Computed values

amorphous In-Ga oxide (In:Ga = 1:2), In atom (with a share of the trapped electrons; neighbours O at 2.17, 2.19, 2.20 and 2.25 Å; nearest metal In at 2.94 Å; 1.91 Å from the defect) at an O vacancy holding one H (charge -1; as H on metal; the missing O was bonded to 2 In and 1 Ga; nearest metals In at 1.9 Å, In at 1.9 Å, Ga at 1.9 Å, In at 3.3 Å and Ga at 3.5 Å); HSE06 ΔSCF on r2SCAN geometries (remark: not checked against measurements; a learned potential made the glass; metals trap two of the electrons, and in HSE06 such forms are almost never as stable as charge +1; without the cell's charged background, about 0.2 eV higher per unit of positive charge); In 3d core-level binding energy shift relative to the In average in the defect-free film: -0.32 eV
In1 P1, substitutional copper impurity at the indium site, charge -2, atom: In with 4 P at 2.53 to 2.59 Å, 4.1 Å from the defect; HSE06 ΔSCF on r2SCAN geometries (remark: such values missed their lab check, which had only other elements; one k-point can split like atoms by about 0.3 eV); In 3d binding energy shift with respect to the pristine bulk: -0.60 eV
melt-quenched amorphous InGaZnO4 (quench rate 270 K/ps), In atom (neighbours O at 2.03, 2.07, 2.15, 2.22 and 2.27 Å; nearest metal Ga at 3.01 Å; 2.2 Å from the defect) at an O vacancy (charge +2; the missing O was bonded to 1 In, 1 Ga and 1 Zn; nearest metals Zn at 1.9 Å, In at 2.2 Å, Zn at 2.5 Å, Ga at 3.1 Å and Zn at 3.4 Å); HSE06 ΔSCF on r2SCAN geometries (remark: not checked against measurements; a learned potential made the glass; includes a lasting rearrangement of the glass; without the cell's charged background, about 0.2 eV higher per unit of positive charge); In 3d core-level binding energy shift relative to the In average in the defect-free film: 0.14 eV
Ga1 N1, fluorine in an interstitial position complexed with a substitutional indium impurity at the gallium site, charge -1, atom: In with 4 N at 2.12 to 2.13 Å and 1 F at 2.48 Å, part of the defect; PBEsol ΔSCF on r2SCAN geometries (remark: such values missed their lab check, which had only other elements); In 3d BE shift referenced to the indium-on-gallium defect with charge 0: -0.39 eV